* C solute atom at the [1-10]-axis Σ3 symmetric tilt CSL boundary on the (111) plane of bcc W, one solute atom per 0.70 nm²: RPBE (remark: the same calculation in r2SCAN missed its lab check) E_seg at the most stable segregation site, relative to an interstitial site in bulk W (negative if bound) -2.89 eV